Computed values

r²SCAN ΔSCF on r²SCAN+rVV10 geometries run on α-cristobalite SiO2(101) with 4.9 single silanols per nm², surface O atom (bonded to H and Si, and to Mo of the adsorbate; 0.3 Å below the adsorbate-free surface's top heavy atom) beside the adsorbed product of the step O-MoOCl3* + H → O-MoOCl2* + HCl (earlier: MoOCl4 binds at O-H and loses Cl as HCl), coverage 0.61 per nm² (remark: its lab check passed, but had no case like this; the product may have lower forms) finished: core-level O 1s binding energy (from the vacuum level of the adsorbate-free surface, calibrated to one measured line) = 539.36 eV, core-level O 1s binding-energy shift (relative to the substrate's own line) = 1.38 eV, initial-state part of the O 1s shift (relative to the substrate's own line) = 1.32 eV, final-state (screening) part of the O 1s shift (relative to the substrate's own line) = 0.06 eV